Computed values

Calculations on Cl₆In₃K (P2₁/c) with r²SCAN+rVV10 yield a conduction-band density-of-states effective mass of 5.0 m₀, a conduction-band effective DOS at room temperature of 2.8e+20 cm⁻³, a CB1–CB2 separation of 0.00 eV, a mh of 3.0 m₀, a m*_DOS,h of 4.0 m₀ and a valence band effective density of states Nv at room temperature of 2e+20 cm⁻³.